{"formula": "amorphous InGaZnO4 quenched at 270 K/ps", "case": "O atom (bonded to 1 In, 1 Ga and 2 Zn at 1.89 to 2.22 Å), sample 6, generated by quenching, no defect introduced", "xc": "r2SCAN", "remark": "such values missed their lab check; a learned potential made the glass", "C_Q (e²qQ/h) of ¹⁷O [MHz]": 3.04, "quadrupolar asymmetry parameter ηQ": 0.65}